First-principles data

With r²SCAN+rVV10, we obtain for the reaction Hf(NMe2)4 → C8H23HfN4* + H* (by C-H scission; Hf(NMe2)4 = tetrakis(dimethylamido)hafnium) at a full inhibitor layer of thiophene (bound by thiophene → C4H4S*; 2.7 per nm²) on clean W(110) surface (1.48 nm² cell) a reacting C-H distance at the transition state of 1.66 Å, a reacting H-W distance at the transition state of 2.71 Å and a reacting C-W distance at the transition state of 3.43 Å.
With r²SCAN+rVV10, we obtain for the reaction RuCp2 → C10H9Ru* + H* (by C-H scission; RuCp2 = bis(cyclopentadienyl)ruthenium) at a full inhibitor layer of butanal (bound by butanal → C4H7O* + ½ H2; 3.8 per nm²), less one molecule per cell, on clean Ru(0001) surface (1.57 nm² cell) (remark: the inhibitors move aside, over an unknown barrier) a reacting C-H distance at the transition state of 1.47 Å, a reacting H-Ru distance at the transition state of 1.68 Å and a reacting C-Ru distance at the transition state of 2.09 Å.